Simulation summary

[SevenNet-l3i5 (machine-learned potential)] W₂Pt (Fm-3m): volume per atom = 19 Å3/atom
[GGA-PBE] cubic BaSnO₃: B_0 = 119 GPa [observed: bulk modulus 146 GPa (cubic, ceramic)]
[r²SCAN] cubic GeTe (Fm-3m): computed energy gap = 0.2 eV [observed: GeTe (amorphous): optical gap 0.5 eV (300 K, photon energy where absorption coefficient is 100 cm-1, optical absorption)]
[GGA-PBEsol] 2H-Si, +2.4% uniaxial deformation along [0001], cell otherwise fixed: lowest Γ-point phonon frequency excluding acoustic modes (imaginary reported as negative) = 104.7 cm-1